An In atom (bonded to 6 O; 3.42 Å from the defect) at an O vacancy holding two H (charge 0; as two H on metals; the missing O was bonded to 2 In and 1 Zn; nearest metals In at 2.0 Å, In at 2.4 Å, Zn at 3.2 Å, Ga at 3.3 Å and Ga at 3.6 Å) in InGaZnO4 in the amorphous phase was studied in DFT-r2SCAN (remark: not checked against measurements; a learned potential made the glass; with the core hole its sign may differ), where its initial-state In 1s binding energy relative to the average for indium in the defect-free film equals -0.48 eV and its initial-state indium 1s core-electron binding energy minus that of the same atom without the defect equals -0.40 eV.